First-principles data

TiN(100) (bare) versus OH-terminated a-SiO2 at 4.1 per nm², initial uptake of MoOF4 after the inhibitor butanethiol (100 Pa; a full layer wherever it stays), precursor pressure of 10 Pa; transition-state theory on rev-vdW-DF2//r²SCAN+rVV10 (no better than guessing on published processes) (remark: this method missed its lab check on sticking probabilities; first steps on ideal surfaces, not a film's selectivity; one patch of a glass that a learned potential made; the slab has a lower form; this approach missed its lab check on selectivity; uptake on TiN(100) is rough); log10 of the uptake rate on TiN(100) over that on SiO2 at 250 °C -13.7; log10 of the uptake rate on TiN(100) over that on SiO2 at 400 °C -10.7